DFT results

r2SCAN meta-GGA run on TcO(SeO4)·H2O in C2, no. 5 finished: formation energy = -1.01 eV per atom
r2SCAN meta-GGA run on Cs2Pu2O7 in I4/mmm, no. 139 finished: formation energy = -2.43 eV per atom
DFT (PBE) run on ZrNi12B6 in R-3m finished: formation energy = -0.33 eV per atom
r2SCAN+rVV10 run on VFeNi6 in P4/mmm, no. 123 finished: formation energy = -0.14 eV per atom